[r2SCAN] cobalt nickel arsenide CoNiAs (F-43m, cubic): lattice constant a = 5.367 Å, density = 8.273 g/cm³, mean distance to the nearest neighbour = 2.324 Å, shortest distance between two atoms = 2.324 Å
[r2SCAN] Sc2SbTe (P4/mmm, tetragonal), (110) surface, d_slab = 5.8 Å (remark: doubtful): work function = 3.8 eV
[LDA] YPdGa2Al4 (P4/mmm), neutral Ga interstitial, 32-atom cell, from the pure elements (remark: doubtful: it includes the strain energy of another functional's geometry): formation energy = 1.7 eV
[r²SCAN+rVV10] CsBiSTe (R3m): mean electron effective mass = 0.19 m_e
[r²SCAN+SOC] barium gold germanide Ba2Au5Ge3 (P-4m2, tetragonal): density of states within about 0.4 eV of the Fermi level = 0.327 states/eV per atom
[PBEsol] Co7Ge2Si2 (P3m1, trigonal), neutral silicon-site vacancy (8-fold site), 33-atom simulation cell: mean outward shift of the defect site's first shell of neighbours = -0.278 Å, largest shift of a host atom = 2.039 Å
[PET-OMAD-S (machine-learned potential)] intermetallic Ba5Ca (Amm2, orthorhombic): volume = 55 Å³/atom
[WC] intermetallic Mg2Ga (P6_3/mmc, hexagonal), calcium substituting for magnesium, 1/36 substitution: density of states within about 0.4 eV of the Fermi level = 0.385 states/eV per atom
[SevenNet-0 (machine-learned potential)] Pb7S5SeTe (Imm2), neutral Se interstitial, 28-atom cell, from the pure elements: formation energy = 1.2 eV
[SevenNet-0 (machine-learned potential)] intermetallic Y3Fe2Co6Ni (C2/m, monoclinic), neutral yttrium on the cobalt site, 36-atom simulation cell, with respect to the elemental phases: formation energy = 1.9 eV
[HSE06] intermetallic IrAg2Zn5 (C2/m, monoclinic), neutral zinc on the iridium site, 32-atom simulation cell: density of states within about 0.4 eV of the Fermi level = 0.251 states/eV per atom
[sX-LDA] Rb2PdF6 (Fm-3m), (111) surface, 19.8 Å film: calculated smallest direct gap = 5.223 eV
[SOGGA] potassium sodium sulfide KNaS (Pnma, orthorhombic), selenium substituting for sulfur, 1/8 substitution: substitution energy = 0.0 eV
[PBEsol] intermetallic Au5Cu4Ga2 (C2/m, monoclinic): lowest optical phonon at the zone centre (negative if imaginary) = 38.41 cm⁻¹
[r²SCAN+D3(BJ)] rhombohedral SnCdO3, neutral cadmium self-interstitial, 40-atom simulation cell, with respect to the elemental phases (remark: doubtful: the cell, or its vacuum, may be too small for this result): formation energy = 3.1 eV
[r2SCAN] palladium nickel fluoride PdNiF6 (R-3, rhombohedral), copper substituting for nickel, 1/4 substitution: calculated widest gap near the Fermi level = 0.525 eV, calculated gap between filled and empty levels = 0.000 eV
[r2SCAN] rubidium magnesium iridium chloride RbMgIrCl6 (P312, trigonal), neutral chlorine-site vacancy, 27-atom simulation cell, with respect to the elemental phases: formation energy = 3.0 eV
[LDA] magnesium zirconium titanium oxide MgZrTiO5 (Cmc2_1, orthorhombic), antimony substituting for titanium, 1/6 substitution: net spin moment of the cell = 0.999 μB, largest spin moment on one atom = 0.230 μB
[PBEsol] Pt3NiO8 (R-3m), sheet, 2 layers: mean electron effective mass = 2.38 m_e
[r2SCAN] yttrium platinum selenide Y5PtSe4 (Fmmm, orthorhombic), phosphorus substituting for selenium (site 1 of 2), 1/12 substitution: substitution energy = 0.4 eV
[HSE06] KMnF2Cl2 (C2/m), neutral F vacancy, 24-atom cell (remark: not the ground state): calculated widest gap near the Fermi level = 2.134 eV, calculated gap between filled and empty levels = 2.134 eV, net spin moment of the cell = 17 μB, largest spin moment on one atom = 4.166 μB
[HSE06] NbEuNaKO5 (P4/nmm, tetragonal), (100) surface, d_slab = 8.5 Å: largest spin moment on one atom = 6.000 μB
[HSE06] CsCoC4O4 (I-4), Cl substituting for O, 1 in 16: calculated widest gap near the Fermi level = 2.350 eV, calculated gap between filled and empty levels = 2.350 eV, net spin moment of the cell = 1 μB, largest spin moment on one atom = 0.414 μB
[HSE06] ScGeTaO6 (P4_2nm, tetragonal): lattice constant a = 4.644 Å, lattice constant c = 9.121 Å, density = 6.660 g/cm³, mean distance to the nearest neighbour = 1.924 Å, shortest distance between two atoms = 1.888 Å